am-Al2O3 with 7.2 F per nm² of surface, reaction Al* + F* + SiBr4(g) → AlBr* + SiFBr3(g) at a top Al atom (originally bonded to 2 O and 2 F), surface unit cell of 1.11 nm² / r²SCAN+rVV10 (remark: not checked against measurements; one patch of a glass that a learned potential made; the surface is metastable, as it has a lower form) / reaction energy of the ligand's uptake -0.30 eV
α-AlF3 (01-12) surface with one additional AlF3 unit on it, reaction Al* + F* + HNMe2(g) → Al(NMe2)* + HF(g) at the added Al atom (originally bonded to 5 F), surface unit cell of 1.92 nm² / r²SCAN+rVV10 (remark: not checked against measurements) / reaction energy of the ligand's uptake 0.37 eV
β-phase ZrF4(100) with a single added ZrF4 unit, reaction Zr(CH3)2* + F* + Al(CH3)3(g) → Zr(CH3)3* + AlF(CH3)2(g) at the added Zr atom (originally bonded to 6 F), surface unit cell of 1.54 nm² / r²SCAN+rVV10 (remark: not checked against measurements) / reaction energy of the ligand's uptake 0.73 eV
fluorine-passivated wurtzite ZnO(10-10) with 11.9 fluorine atoms per nm², reaction Zn* + N2H4(g) → Zn(N2H4)* at a top Zn atom (originally bonded to 4 F and 1 O), surface unit cell of 1.34 nm² / rev-vdW-DF2//r²SCAN+rVV10 (remark: not checked against measurements; the surface is metastable, as it has a lower form) / reaction energy of the ligand's uptake -1.31 eV
am-HfO2 with 6.7 F per nm² of surface, reaction Hf* + F* + H(Me2amd)(g) → Hf(Me2amd)* + HF(g) (Me2amd = N,N'-dimethylacetamidinate) at a top Hf atom (originally bonded to 5 F and 1 O), surface unit cell of 1.19 nm² / rev-vdW-DF2//r²SCAN+rVV10 (remark: not checked against measurements; one patch of a glass that a learned potential made; the surface is metastable, as it has a lower form) / reaction energy of the ligand's uptake 0.05 eV
LaF3(0001), reaction LaBr* + F* + SiBr4(g) → LaBr2* + SiFBr3(g) at a top La atom (originally bonded to 9 F), 1.33 nm² cell / rev-vdW-DF2//r²SCAN+rVV10 (remark: not checked against measurements) / reaction energy of the ligand's uptake -0.61 eV
NiCl2(10-14), reaction Ni(CF3COO)* + Cl* + CF3COOH(g) → Ni(CF3COO)2* + HCl(g) at a top Ni atom (originally bonded to 5 Cl), surface unit cell of 1.44 nm² / r²SCAN+rVV10 (remark: not checked against measurements) / reaction energy of the ligand's uptake 0.17 eV
bare bixbyite-type In2O3(111), reaction InCl3(NH3)* + NH3(g) → InCl3(NH3)2* at a top In atom (originally bonded to 5 O), surface unit cell of 1.78 nm² / r²SCAN+rVV10 (remark: not checked against measurements; a state may be metastable) / reaction energy of the ligand's uptake -1.30 eV